Simulation summary

At the HSE06 hybrid DFT level, a vanadium interstitial in zinc-blende SiGe (an ordered alloy, charge +1, spin 2, about Td symmetry, nucleus: Si with 4 Ge at 2.38 to 2.46 Å and 1 V at 2.51 Å, 2.51 Å from the atom with the most spin, mean of 4 alike) (remark: the ground state is unsure; a mean over unlike nuclei or directions; the isotropic part lacks core polarization) shows a principal ²⁹Si hyperfine value (smallest in size) of 11.5 MHz, a principal ²⁹Si hyperfine value (middle in size) of 11.5 MHz and a principal ²⁹Si hyperfine value (largest in size) of 12.0 MHz. According to HSE06 hybrid DFT, a complex of a substitutional gold atom and a substitutional indium atom in diamond cubic Si in Fd$\bar{3}$m, cubic (charge -1, spin 1/2, about Cs symmetry, nucleus: Si with 4 Si at 2.35 to 2.37 Å, 2.36 Å from the atom with the most spin, mean of 2 alike) (remark: the isotropic part lacks core polarization) has a principal ²⁹Si hyperfine value (smallest in size) of -9.69 MHz, a principal ²⁹Si hyperfine value (middle in size) of -10.9 MHz and a principal ²⁹Si hyperfine value (largest in size) of -21.4 MHz. According to HSE06 hybrid DFT, a complex of aluminum replacing silicon and tin replacing silicon in α-quartz SiO$_{2}$ (charge 0, spin 1/2, about C1 symmetry, nucleus: Si with 4 O at 1.59 to 1.62 Å, 3.34 Å from the atom with the most spin) (remark: HSE06, which gave the structure, may spread the hole too far; the isotropic part lacks core polarization) has a principal ²⁹Si hyperfine value (smallest in size) of 0.62 MHz, a principal ²⁹Si hyperfine value (middle in size) of 1.71 MHz and a principal ²⁹Si hyperfine value (largest in size) of 1.82 MHz. At the HSE06 hybrid DFT level, a complex of chlorine replacing carbon and phosphorus replacing silicon in 4H-SiC (4H polytype, charge +1, spin 1/2, on the hexagonal site of C and the hexagonal site of Si, about Cs symmetry, nucleus: Si with 4 C at 1.89 to 1.90 Å, 2.65 Å from the atom with the most spin) (remark: the isotropic part lacks core polarization) shows a principal ²⁹Si hyperfine value (smallest in size) of 0.99 MHz, a principal ²⁹Si hyperfine value (middle in size) of 1.02 MHz and a principal ²⁹Si hyperfine value (largest in size) of -3.28 MHz.